Calculated properties

Within revPBE, zinc-blende Sn$_{0.5}$Si$_{0.5}$ is found to have a volume per atom of 28 Å³ per atom.

Within DFT-PBEsol, a (100)-oriented surface of orthorhombic AsIn$_3$PSb [Imm2] (4.4 Å film) is found to have a calculated band gap of 1.0 eV.

A neutral P vacancy (next to 3 Al and 1 Ga) in GaAl4P5 [Imm2] (30-atom cell) was studied in WC (remark: doubtful: the moment doesn't fit the electron count, so bands are partly filled on this k-mesh), where its calculated largest E$_g$ near the Fermi energy equals 0.757 eV and its calculated HOMO-LUMO gap equals 0.000 eV.

Within DFT-PBEsol, clausthalite (lead monoselenide) is found to have an a-axis lattice constant of 6.098 angstrom. Measurements on it find a = 6.152 Å (rock-salt).

Within DFT-PBEsol, neutral antisite Ni on the Cu sublattice (Ni$_{\mathrm{Cu}}$) in L10 CuNi (32-atom cell) is found to have a highest spin magnetic moment among all atomic sites of 0.418 Bohr magnetons.

A (100)-oriented surface of tetragonal CMoV [I$\bar{4}$m2] (4.2 Å film) was studied in DFT-r2SCAN, where its surface energy equals 2.1 J/m^2.

Neutral antisite Al on the In sublattice (Al$_{\mathrm{In}}$) in rhombohedral AlInO$_3$ [R32] (40-atom cell, from the pure elements) was studied in PBEsol+D3(BJ) (remark: doubtful: it includes the strain energy of another functional's geometry), where its E$_{form}$ equals -3.7 eV.

Neutral antisite P on the Nb sublattice (P$_{\mathrm{Nb}}$) (site 7 of 8) in monoclinic ordered NbAs$_{0.375}$P$_{0.625}$ [Cm] (32-atom cell, from the pure elements) was studied in PET-MAD-S 1.6 (machine-learned potential), where its E$_{form}$ equals 3.7 eV.